Calculated properties

When the etch step (*NH)(*O)2SiF + HF(g) + H2O(g) → (*NH)(*O)SiF2 + *OH + H2O(g) (HF breaking the Si-O back bond, with H2O as the proton's relay; NH in place of one of the site's O neighbours) on α-cristobalite SiO2(101) with 4.9 single silanols per nm² (1.63 nm² cell) is calculated with HSE06-D3(BJ)//r2SCAN+rVV10 with a CCSD(T) cluster correction (remark: not checked against measurements), the energy change on co-adsorbing the two unreacted molecules (negative means bound) is -1.07 eV, the ΔE_rxn with reactants and products at infinite separation is 0.28 eV and the relative energy of the adsorbed product state (separated reactants = 0) is -0.41 eV.